According to r²SCAN+rVV10 shifted to the HSE06 gap, Rb2CeNd2Se6 [C2/m] (remark: 4f levels left out) has a calculated onset above band gap of 0.17 eV, an onset of direct absorption at 10 per μm of 2.57 eV, a direct absorption at 589 nm of 0.00 per μm and an efficiency of an ideal solar cell 0.5 μm thick by direct absorption of 16.3 %.
According to r²SCAN, Heusler ScPt2Al has an absorption of a small sphere in water (400 to 700 nm) of 32 μm²/μm³ and an absorption of a small sphere in water (700 to 1350 nm) of 2.4 μm²/μm³.
According to r²SCAN+rVV10, TlTaOCl4 [C2] has an electron mass (along c) of 0.48 m_e and an electron mass (along b) of 1.1 m_e.
According to r²SCAN+rVV10, Cs3Ce3ThTe8 [R-3m] has a field gradient Vzz (Cs) of -7.91 ×10²¹ V/m², a field gradient's asymmetry (Cs) of 0.46, a quadrupole coupling size (Cs) of 0.656 MHz, a highest NQR line (Cs) of 0.138 MHz, a field gradient Vzz (Th) of 4.96 ×10²¹ V/m² and a field gradient's asymmetry (Th) of 0.00.
According to HSE06, LiLaBe2H8 [P-3] has a calculated band gap of 4.3 eV.
At the r²SCAN level, Ti4Ta2Si3C3 [C2/c] shows an electrons per atom (filled shells, C 2p) of 3.3 and a band centre from the Fermi level (filled shells, C 2p) of -4.19 eV.
According to r²SCAN, Au6Ga2Al [C2/m] has a permittivity at 633 nm (ε1) of -20 and a permittivity at 633 nm (ε2) of 18.
At the r²SCAN+U+rVV10 level, Cs3Cu2MnBr8 [P-3m1] shows a field gradient Vzz (Cu) of -5.36 ×10²¹ V/m², a field gradient's asymmetry (Cu) of 0.00, a quadrupole coupling size (Cu) of 28.5 MHz, a highest NQR line (Cu) of 14.3 MHz, a field gradient Vzz (Mn) of -0.53 ×10²¹ V/m² and a field gradient's asymmetry (Mn) of 0.00.
At the r²SCAN level, UPSe [P4/nmm] shows a site moments (U) of 2.28 μB, a site moments (P) of -0.05 μB and a site moments (Se) of -0.06 μB. In experiments on it, the ordered moment is 1.4 μB (ZrSiS type, for U).
At the r²SCAN+rVV10 level, CsHg2Cl4 [P-1] shows an energy of formation of -1.2 eV/atom.
According to r²SCAN, Sc4Rh7Si6 [Im-3m] has a calculated band gap of 0.0 eV.
According to r²SCAN+rVV10, radon tetrafluoride [P21/c] has an electron density of states mass of 5.2 m_e, an effective density of conduction states at 300 K of 3e+20 per cm³, a distance to the next conduction band of 0.00 eV, a hole mass of 2.4 m_e, a hole density of states mass of 5.1 m_e and an effective density of valence states at 300 K of 2.9e+20 per cm³.
According to r²SCAN+rVV10, C13H18O2S5 [C2/c] has an electrons per atom (filled shells, C 2p) of 2.8, a band centre from the valence band top (filled shells, C 2p) of -5.22 eV, an electrons per atom (filled shells, H 1s) of 0.6, a band centre from the valence band top (filled shells, H 1s) of -5.01 eV, an electrons per atom (filled shells, O 2p) of 4.5 and a band centre from the valence band top (filled shells, O 2p) of -4.76 eV.
At the r²SCAN level, Fe2TiSn [P4/mmm] shows a unscreened plasma energy of free electrons of 4.31 eV, a least unscreened plasma energy over polarisations of 3.64 eV, a lowest plasmon of 16.72 eV, a plasmonic quality −ε1/ε2 at 633 nm of 0.18, a sunlight absorbed by an opaque piece of 42 % and a daylight through a 10 nm film of 29 %.
According to r²SCAN+U, SrMoF6 [R-3] has an elastic constant (C11) of 8.3 GPa, an elastic constant (C12) of 0.1 GPa, an elastic constant (C13) of 7.7 GPa, an elastic constant (C33) of 32.9 GPa, an elastic constant (C44) of 16.9 GPa and an elastic constant (C14) of -7.6 GPa.
According to r²SCAN, tin-119 Mössbauer spectra of RhPt12Sn3 [P4/mmm] has a mean isomer shift against CaSnO3 or SnO2 of 1.35 mm/s.